compound & symmetry & system & theory & remark & result \\
\hline
nickel monoaluminide & I4$_1$/amd, #141 & neutral aluminum vacancy ($\mathrm{V_{Al}}$), nickel-rich, 36 atoms/cell & DFT (PBEsol) & - & formation enthalpy 1.11 eV \\
Au$_5$Sn & R32, #155 & lutetium at the gold position ($\mathrm{Lu_{Au}}$) (next to 10 Au and 2 Sn), 1/20 substitution & DFT (r2SCAN) & doubtful & energy of substitution -2.33 eV \\